Computed values

2H-WSe2, Mn_{W} defect
functional: HSE06
remark: less sure for a partly filled d or f shell; a charge may not be stable; this method missed its lab check
(-/2-) level relative to the valence band maximum: 1.23 eV
(-/2-) level's depth below the conduction band minimum: 0.28 eV

BN (F-43m), interstitial Ti
functional: DD-RSH-CAM
remark: a lower state may be missing; less sure for a partly filled d or f shell; this method missed its lab check
(4+/3+) level relative to the valence band maximum: 0.99 eV
(4+/3+) level's depth below the conduction band minimum: 5.55 eV
(3+/2+) level relative to the valence band maximum: 2.15 eV
(3+/2+) level's depth below the conduction band minimum: 4.39 eV
(2+/+) level relative to the valence band maximum: 3.36 eV
(2+/+) level's depth below the conduction band minimum: 3.18 eV

monoclinic ZrO2 (P21/c), Ce on Zr's site
functional: HSE06
remark: less sure for a partly filled d or f shell; the carriers may be the host's own; a charge may not be stable; the host's gap may be too narrow; not checked against measurements
(2+/0) level relative to the valence band maximum: 0.57 eV
(2+/0) level's depth below the conduction band minimum: 4.69 eV

α-AlF3 (R-3c), Zn on Al's site
functional: DD-RSH-CAM
remark: a lower state may be missing; the host's gap may be too wide; this method missed its lab check
(+/0) level relative to the valence band maximum: 3.56 eV
(+/0) level's depth below the conduction band minimum: 11.95 eV
(0/-) level relative to the valence band maximum: 4.40 eV
(0/-) level's depth below the conduction band minimum: 11.12 eV

Tl dissolved interstitially in a-SiCN:H with 39% H, mean over cells' lowest sites
functional: HSE06 on r²SCAN geometries
remark: not checked against measurements; the glass is a bond-switching model; this method may prefer other sites; a charge between them is left out, as it didn't stay on the guest
(3+/+) level relative to the valence band maximum: 0.10 eV

β-Si3N4, Ti_{i} defect, net spin 3 μB at charge +1 and 2 μB at charge 0
functional: DD-r²SCAN
remark: one charge is never the lowest (negative U)
(+/0) level relative to the valence band maximum: 5.87 eV
(+/0) level's depth below the conduction band minimum: 1.08 eV

wurtzite CdS (P6_3mc, no. 186), Ge_{S} defect
functional: HSE06
(4+/2+) level relative to the valence band maximum: 0.77 eV
(4+/2+) level's depth below the conduction band minimum: 1.46 eV
(0/-) level relative to the valence band maximum: 1.71 eV
(0/-) level's depth below the conduction band minimum: 0.52 eV

beta-Ga2O3, Vac_{O}-Vac_{O} complex, on the O site with 3 Ga neighbours at a mean 1.87 Å and the O site with 3 Ga neighbours at a mean 1.87 Å, net spin 1 μB at charge +1 and 0 μB at charge 0, in a metastable form at charge +1
functional: DD-r²SCAN
remark: one charge is never the lowest (negative U)
(+/0) level relative to the valence band maximum: 2.72 eV
(+/0) level's depth below the conduction band minimum: 2.82 eV

zinc-blende Ge0.5Si0.5, Pd_{Ge} defect
functional: DD-RSH-CAM
remark: less sure for a partly filled d or f shell; a charge may not be stable
(-/2-) level relative to the valence band maximum: 0.98 eV
(-/2-) level's depth below the conduction band minimum: 0.03 eV

3C-SiC (F-43m), Mg on Si's site, in its lowest form at each charge
functional: DD-r²SCAN
remark: not checked against measurements
(0/-) level relative to the valence band maximum: 0.97 eV
pressure derivative of the (0/-1) level position above the valence-band maximum: 2 meV/GPa
pressure coefficient of EC − ε(0/-1): -4 meV/GPa

F_Se in free-standing monolayer Janus 2H-WSSe
functional: rev-vdW-DF2
remark: such values missed their lab check
(+/0) level relative to the valence band maximum: 0.79 eV
(+/0) level's depth below the conduction band minimum: 0.95 eV
(+1/0) charge transition level relative to the vacuum level: -4.85 eV
(0/-) level relative to the valence band maximum: 1.56 eV
(0/-) level's depth below the conduction band minimum: 0.18 eV
(0/-1) charge transition level relative to the vacuum level: -4.08 eV

wurtzite GaN (P6_3mc, no. 186), Pb_{Ga} defect, in its lowest form at each charge
functional: DD-r²SCAN
remark: not checked against measurements
(+/0) level relative to the valence band maximum: 2.90 eV
pressure derivative of the (+1/0) level position above the valence-band maximum: 19 meV/GPa
pressure coefficient of EC − ε(+1/0): 19 meV/GPa

quartz (SiO2) (P3_221, no. 154), Cu_{Si} defect
functional: r²SCAN with HSE06 band edges
remark: less sure for a partly filled d or f shell; an unsure finite-size correction; the host's gap may be too narrow; this method missed its lab check
(-/2-) level relative to the valence band maximum: 4.93 eV
(-/2-) level's depth below the conduction band minimum: 2.86 eV

alpha-quartz GeO2 (P3121), Al on Ge's site, in its lowest form at each charge
functional: DD-r²SCAN
remark: not checked against measurements
(+/0) level relative to the valence band maximum: 1.82 eV
pressure derivative of the (+1/0) level position above the valence-band maximum: 3 meV/GPa
pressure coefficient of EC − ε(+1/0): 45 meV/GPa

GaAl7N8 (Cm), interstitial C, an ordered alloy
functional: DD-RSH-CAM
remark: a lower state may be missing; this method missed its lab check
(4+/2+) level relative to the valence band maximum: 1.38 eV
(4+/2+) level's depth below the conduction band minimum: 4.61 eV
(2+/+) level relative to the valence band maximum: 2.66 eV
(2+/+) level's depth below the conduction band minimum: 3.33 eV
(+/0) level relative to the valence band maximum: 3.46 eV
(+/0) level's depth below the conduction band minimum: 2.53 eV

rhombohedral YOF (R-3m, no. 166), As_{F} defect
functional: r²SCAN with HSE06 band edges
remark: the host's gap may be too narrow
(-/2-) level relative to the valence band maximum: 4.29 eV
(-/2-) level's depth below the conduction band minimum: 2.34 eV

Ta3N5 (Cmcm, no. 63), Zn_{i} defect
functional: DD-RSH-CAM + a hydrogenic model with r²SCAN's band mass
remark: a lower state may be missing; this method missed its lab check
(2+/+) level relative to the valence band maximum: 2.29 eV
(2+/+) level's depth below the conduction band minimum: 0.01 eV
(+/0) level relative to the valence band maximum: 2.30 eV
(+/0) level's depth below the conduction band minimum: 0.00 eV

Cl_Te in free-standing monolayer 2H-WTe2
functional: r²SCAN+rVV10
remark: depends on the cell's size; a carrier spreads over the cell; such values missed their lab check
(+/0) level relative to the valence band maximum: 0.82 eV
(+/0) level's depth below the conduction band minimum: 0.35 eV
(+1/0) charge transition level relative to the vacuum level: -4.05 eV
(0/-) level relative to the valence band maximum: 1.06 eV
(0/-) level's depth below the conduction band minimum: 0.12 eV
(0/-1) charge transition level relative to the vacuum level: -3.82 eV

B-Ta2O5 (C2/c), interstitial Au
functional: r²SCAN with HSE06 band edges
remark: a lower state may be missing; spin-orbit coupling matters here, and is left out; less sure for a partly filled d or f shell; an unsure finite-size correction; the host's gap is unsure
(5+/3+) level relative to the valence band maximum: 1.25 eV
(5+/3+) level's depth below the conduction band minimum: 3.49 eV

Si_Mo in free-standing monolayer 2H-MoTe2
functional: dielectric-dependent range-separated hybrid r²SCAN
remark: such values missed their lab check
(0/-) level relative to the valence band maximum: 0.97 eV
(0/-) level's depth below the conduction band minimum: 0.93 eV
(0/-1) charge transition level relative to the vacuum level: -4.43 eV

AlSb (F-43m, no. 216), Zn_{i} defect
functional: DD-RSH-CAM
remark: a lower state may be missing; spin-orbit coupling matters here, and is left out; this method missed its lab check
(+/0) level relative to the valence band maximum: 0.74 eV
(+/0) level's depth below the conduction band minimum: 1.05 eV

InGaZnO4 (P2/m, no. 10), S_{O} defect, with its cations ordered, on the O site with 1 Ga + 3 In neighbours at a mean 2.15 Å, net spin 1 μB at charge +1 and 0 μB at charge 0, in a metastable form at charge +1
functional: HISS
remark: one charge is never the lowest (negative U); this method missed its lab check
(+/0) level relative to the valence band maximum: 0.89 eV
(+/0) level's depth below the conduction band minimum: 3.16 eV

monoclinic HfO2, N_{O} defect, on the O site with 3 Hf neighbours at a mean 2.08 Å, net spin 0 μB at charge +1 and 1 μB at charge 0
functional: HISS
remark: one charge is never the lowest (negative U); this method missed its lab check
(+/0) level relative to the valence band maximum: 2.19 eV
(+/0) level's depth below the conduction band minimum: 4.39 eV

ordered Hf0.5Zr0.5O2 (Pc, no. 7), W_{Hf} defect, an ordered alloy, in its lowest form at each charge
functional: r2SCAN
remark: not checked against measurements
(+/0) level relative to the valence band maximum: 2.77 eV
pressure derivative of the (+1/0) level position above the valence-band maximum: 12 meV/GPa
pressure coefficient of EC − ε(+1/0): 1 meV/GPa

wurtzite BeO (P6_3mc, no. 186), Ru_{i} defect
functional: HSE06
remark: a lower state may be missing; less sure for a partly filled d or f shell; the host's gap may be too narrow; this method missed its lab check
(0/-) level relative to the valence band maximum: 6.34 eV
(0/-) level's depth below the conduction band minimum: 3.22 eV
(-/2-) level relative to the valence band maximum: 7.00 eV
(-/2-) level's depth below the conduction band minimum: 2.56 eV
(2-/4-) level relative to the valence band maximum: 8.43 eV
(2-/4-) level's depth below the conduction band minimum: 1.14 eV

diamond cubic Si, Zr_{Si} defect
functional: DD-RSH-CAM
remark: not converged with the cell's size; less sure for a partly filled d or f shell; a charge may not be stable
(2+/+) level relative to the valence band maximum: 0.01 eV
(2+/+) level's depth below the conduction band minimum: 1.08 eV
(+/0) level relative to the valence band maximum: 0.14 eV
(+/0) level's depth below the conduction band minimum: 0.95 eV

MgAl2O4 spinel (Fd-3m), Cu on Mg's site
functional: r²SCAN with HSE06 band edges
remark: less sure for a partly filled d or f shell; the host's gap may be too narrow; this method missed its lab check
(+/0) level relative to the valence band maximum: 1.66 eV
(+/0) level's depth below the conduction band minimum: 5.52 eV
(0/-) level relative to the valence band maximum: 4.05 eV
(0/-) level's depth below the conduction band minimum: 3.13 eV

hexagonal La2O3 (P-3m1, no. 164), Re_{La} defect
functional: r²SCAN with HSE06 band edges
remark: spin-orbit coupling matters here, and is left out; less sure for a partly filled d or f shell; r2SCAN misplaces the host's 4f levels; the host's gap may be too narrow
(4+/3+) level relative to the valence band maximum: 1.76 eV
(4+/3+) level's depth below the conduction band minimum: 3.52 eV
(3+/2+) level relative to the valence band maximum: 2.40 eV
(3+/2+) level's depth below the conduction band minimum: 2.88 eV
(2+/0) level relative to the valence band maximum: 3.13 eV
(2+/0) level's depth below the conduction band minimum: 2.16 eV

As2Se3 (C2/m), Ru on As's site, on the 4i site with 6 Se neighbours at a mean 2.68 Å
functional: HSE06
remark: may be too deep; less sure for a partly filled d or f shell; a charge may not be stable; the carriers may be the host's own; this method missed its lab check
(-/3-) level relative to the valence band maximum: 1.02 eV
(-/3-) level's depth below the conduction band minimum: 0.01 eV

freestanding 2H-phase MoS2 monolayer with one S atom replaced by Mo under 4% in-plane biaxial tension
functional: HSE06
remark: such values missed their lab check
(+/0) level relative to the valence band maximum: -0.03 eV
(+/0) level's depth below the conduction band minimum: 1.32 eV
(+1/0) charge transition level relative to the vacuum level: -6.19 eV
(0/-) level relative to the valence band maximum: 1.10 eV
(0/-) level's depth below the conduction band minimum: 0.19 eV
(0/-1) charge transition level relative to the vacuum level: -5.06 eV

sapphire (Al2O3), Mn_{Al} defect, in its lowest form at each charge
functional: DD-r²SCAN
remark: not checked against measurements
(0/-) level relative to the valence band maximum: 4.74 eV
pressure derivative of the (0/-1) level position above the valence-band maximum: 26 meV/GPa
pressure coefficient of EC − ε(0/-1): 24 meV/GPa

cristobalite-like GeSe2 (I-42d, no. 122), B_{i} defect
functional: HSE06
remark: a lower state may be missing; a charge may not be stable; the host's gap may be too narrow; this method missed its lab check
(0/-) level relative to the valence band maximum: 1.38 eV
(0/-) level's depth below the conduction band minimum: 1.10 eV